crystal, symmetry, system, functional, remark, result
K₂NaLiSe₂, P4̄m2, -, DFT (r2SCAN), -, highest Gamma-point phonon wavenumber of the calculated cell 297.8 1/cm
BiSbAlS₄I, Cm, -, SevenNet-l3i5+D3(BJ) (machine-learned potential), -, G_VRH 16.89 GPa; VRH-averaged elastic modulus E 42.52 GPa; isotropic Poisson ratio (VRH) 0.258
Cr₃Ge, Pm3̄n, -2% biaxial strain in the (001) plane, hybrid DFT (HSE06), without LO-TO splitting, ω_max(Γ) 371 1/cm
BaAg₄Sb₂, R3̄m, -, rev-vdW-DF2, -, formation energy -0.33 eV atom⁻¹
Cs2SnF3Br, I4mm, -, DFT-PBEsol, doubtful, lowest zone-centre optic mode frequency (negative when imaginary) -62.86 1/cm
LiTl₂AlF₆, Fm3̄m, -, SevenNet-l3i5 (machine-learned potential), without LO-TO splitting, ω_max(Γ) 496 1/cm
HfMoS4, Pm, -, rVV10, without LO-TO splitting, ω_max(Γ) 374 1/cm
Ti3Mo2Co, P4/mmm, -, PBEsol+SOC, -, magnetic moment 0.04 μ_B/atom
Ag₂GeMoN₄, I4̄, -, DFT-PBEsol, -, calculated bandgap 0.27 eV
Sr₂TiSnO₆, I4/m, -, rigid-ion Morse (force field), doubtful: the cell and its end members may not have kept one structure, ΔH_mix relative to SrTiO₃ (I4/mcm) and SrSnO₃ (I4/mcm) -0.933 meV per atom
Mo₂VN₃, Amm2, -, SevenNet-0 (machine-learned potential), -, lowest zone-centre optic mode frequency (negative when imaginary) -114.5 1/cm
CaCu₂Zn₂, I4/mmm, -, PET-OMat-S (machine-learned potential), -, formation energy -0.17 eV atom⁻¹
CaTlN, P4/nmm, -, DFT (r2SCAN), -, atomic volume 19.3 Å3/atom
CaPbTi2O6, Pmm2, -, DFT (r2SCAN), -, "lowest zone-centre optic mode frequency (negative when imaginary) 83.88 1/cm; orientation-averaged phonon thermal conductivity at room temperature 3.875 W/(m·K); mean phonon thermal conductivity κ_ph at room temperature, excluding phonon-isotope scattering 3.885 W/(m·K)"
Ga₃PAs₂, I4̄m2, "+2.4% biaxial strain in the (001) plane, other dimensions held", hybrid DFT (HSE06), -, "calculated direct gap E_g,dir 1.317 eV"
Cu₂MgIn₂Se₅, Cm, -, MACE-MPA-0+D3(BJ) (machine-learned potential), -, lowest zone-centre optic mode frequency (negative when imaginary) 34.59 1/cm
BaSrPd₂Ge₆, Amm2, -, SevenNet-l3i5 (machine-learned potential), -, atomic volume 21.9 Å3/atom
LaCuS₂, P3m1, at 1 GPa, DFT (r2SCAN), -, lowest zone-centre optic mode frequency (negative when imaginary) 58.85 1/cm; direction-averaged optical dielectric constant 7.639; isotropically averaged refractive index n(λ → ∞) 2.764; n_e − n_o -0.009
In₂Se₂BrI, Cm, -, DFT (LDA), doubtful: it relaxed to a cell whose proportions differ from the given one's by over 8%, lowest zone-centre optic mode frequency (negative when imaginary) 26.66 1/cm
Y₆Al₂CrN₃, C2/m, -, HSEsol, not the ground state; doubtful: the cell and its end members may not have kept one structure, ΔH_mix relative to Y₂CrN (R3̄m) and Y₂AlN (R3̄m) -6.172 meV per atom
CdMgSSe, R3m, "+1.5% biaxial strain in the (0001) plane, other dimensions held", DFT-PBEsol, -, E_strain 4.290 meV per atom; average in-plane stress (tensile positive) 1.758 GPa
Ru2Al, P-3m1, -, PBEsol+DMFT, not the ground state, calculated bandgap 0.00 eV
AgNa₂BiBr₆, R3, -, PET-MAD-S 1.6 (machine-learned potential), -, lowest zone-centre optic mode frequency (negative when imaginary) 41.45 1/cm
Hf₂Mn₃Fe, R3̄m, "+2% uniaxial strain along [0001], other dimensions held", DFT-PBEsol, -, DOS near E_F (about ±0.2 eV) 0.950 states/eV per atom; spin polarization near the Fermi level 5.57 %; highest spin magnetic moment among all atomic sites 1.558 μB; E_strain 5.622 meV per atom; uniaxial stress σ (positive in tension) 6.482 GPa
Li2SrPbSb2, P-3m1, -, SevenNet-l3i5 (machine-learned potential), -, G_VRH 11.71 GPa; VRH-averaged elastic modulus E 30.97 GPa; elastic constant C11 52.69 GPa; elastic constant C12 23.97 GPa; elastic constant C13 21.12 GPa; elastic constant C33 32.63 GPa
InBN₂, P4̄m2, at 3 GPa, DFT-PBEsol, without LO-TO splitting, ω_max(Γ) 892 1/cm
Ti₃Zn₂Al, Cmmm, -, r2SCAN+D3(BJ), -, atomic volume 15.1 Å3/atom
WMo₃, Immm, -, DFT-PBEsol, -, DOS near E_F (about ±0.2 eV) 0.567 states/eV per atom; mean Fermi speed 7.047 10⁵ m/s; unscreened plasma energy averaged over polarisation directions 8.204 eV; ρ_0λ averaged over transport directions 6.572 10⁻¹⁶ Ω m²
Ag₄Zn₂SnGeS₈, P1, -, DFT (LDA), -, atomic volume 21.0 Å3/atom
BaZn₂Al₂, P4/mmm, -, DFT (r2SCAN), without LO-TO splitting, ω_max(Γ) 255 1/cm
Ga₄In₂PSb₅, P3m1, +2.4% biaxial strain in the (11-20) plane, DFT (r2SCAN), -, length of lattice vector a 4.426 angstrom; unit-cell parameter c 21.96 angstrom; calculated density 5.217 g/cm^3; average distance from each atom to its closest neighbor 2.651 angstrom; shortest center-to-vertex distance in the Sb coordination polyhedron 2.678 angstrom; maximum first-shell Sb–neighbour separation r_max 2.866 angstrom
BaZnAl₃, I4̄m2, -, DFT-PBEsol, -, formation energy -0.23 eV atom⁻¹